First-principles data

TaPmBr₈ [P1̄, #2] | r2SCAN+rVV10 | formation energy per atom: -1.46 eV atom⁻¹
YCeO₃ [Pnma, #62] | r2SCAN meta-GGA | formation energy per atom: -3.72 eV atom⁻¹
CuNi₄ [R3̄m, #166] | GGA-PBEsol | formation energy per atom: 0.01 eV atom⁻¹
SnGaZnSb₃ [P2, #3], no spin | r2SCAN+rVV10 | formation energy per atom: -0.10 eV atom⁻¹
Pd₂CoZr [Pc, #7] | r2SCAN meta-GGA | formation energy per atom: -0.55 eV atom⁻¹
VPO₅ [P6₃/m, #176] | r2SCAN meta-GGA | formation energy per atom: -2.07 eV atom⁻¹ [lab value: VPO5 (phase not stated): formation enthalpy = -1658.5 kJ/mol (298 K)]
Ga₃SbAs₂ [I222, #23] | r2SCAN+rVV10 | formation energy per atom: -0.34 eV atom⁻¹
TiMn₂Ge [Fm3̄m, #225] | r2SCAN+rVV10 | formation energy per atom: -0.30 eV atom⁻¹
V₂NbO₃ [P4/mmm, #123] | r2SCAN meta-GGA | formation energy per atom: -2.18 eV atom⁻¹
NaV4O8 [C2/m] | r2SCAN+U | formation energy per atom: -2.47 eV atom⁻¹
Mo13P3N12 [P-62m] | r2SCAN+rVV10 | formation energy per atom: -0.44 eV atom⁻¹
Ni₂₃P₆ [Fm3̄m, #225] | GGA-PBEsol | formation energy per atom: -0.33 eV atom⁻¹